Within HSE06, K₂Ge₂F₄ICl [Pm, No. 6] (remark: doubtful: it includes the strain energy of another functional's geometry) is found to have a formation energy of -2.05 eV/atom.

Hf₂AlO [P6₃/mmc, No. 194] was studied in r²SCAN+rVV10, where its density of states within about 0.2 eV of the Fermi level equals 0.458 states/eV per atom.

Within PBEsol, BaHfN₂O₈ [P3̄m1, No. 164] is found to have a formation energy of -1.45 eV/atom.

PdZn₂Al [P6₃/mmc, No. 194] was studied in WC, where its density of states within about 0.2 eV of the Fermi level equals 0.232 states/eV per atom.

Cr₃C₂ (chrome carbide) [Cmcm, No. 63] ((001) in-plane biaxial strain of +3%) was studied in r²SCAN, where its density of states within about 0.2 eV of the Fermi level equals 0.727 states/eV per atom, its energy relative to the unstrained cell equals 26.88 meV/atom and its mean in-plane stress, positive in tension equals 15.59 GPa.

Within PBEsol, Re₅Si [Cmmm, No. 65] is found to have a density of states within about 0.2 eV of the Fermi level of 1.017 states/eV per atom.

TaMo₆Cr [Cmmm, No. 65] was studied in HSE06, where its density of states within about 0.2 eV of the Fermi level equals 0.471 states/eV per atom, its shear modulus (Hill average) equals 122.8 GPa, its Young's modulus (Hill average) equals 320.4 GPa, its Poisson's ratio (Hill average) equals 0.304, its longitudinal speed of sound in a polycrystal equals 6.294 km/s and its transverse speed of sound in a polycrystal equals 3.337 km/s.

Within PBEsol, TiTa₂Mo₄ [C2/m, No. 12] is found to have a volume of 16.0 Å³/atom.

Within HSE06, RbCuMnTe₂ [I4̄m2, No. 119] (ε = +2.4% along [001], all other strain components zero) is found to have a largest spin moment on one atom of 4.453 μB, an energy relative to the unstrained cell of 1.517 meV/atom and a uniaxial stress, positive in tension of 0.782 GPa.

Zr₄PtCu [I422, No. 97] was studied in OFR2, where its calculated band gap equals 0.00 eV.

Ga₆AsBi₅ [R3, No. 146] was studied in PBEsol, where its volume equals 29.9 Å³/atom.

CsGeBiI₆ [P312, No. 149] was studied in HISS, where its electron effective mass equals 0.59 m_e.

ordered Sr₀.₅Ca₀.₅Pd₄Sn₂ [I422, No. 97] was studied in PBEsol, where its formation energy equals -0.68 eV/atom.

Within r²SCAN+rVV10, Rh₈Ge [I4/mmm, No. 139] is found to have a density of states within about 0.2 eV of the Fermi level of 1.413 states/eV per atom.

CoCuAs [F4̄3m, No. 216] was studied in LDA, where its density of states within about 0.2 eV of the Fermi level equals 0.838 states/eV per atom and its mean Fermi velocity equals 4.443 10⁵ m/s.

Ti₃Fe₂Pt [P4/mmm, No. 123] was studied in PBEsol, where its density of states within about 0.2 eV of the Fermi level equals 0.654 states/eV per atom, its shear modulus (Hill average) equals 81.69 GPa, its Young's modulus (Hill average) equals 216.9 GPa, its elastic constant C11 equals 387.5 GPa, its elastic constant C12 equals 89.59 GPa and its elastic constant C13 equals 147.4 GPa.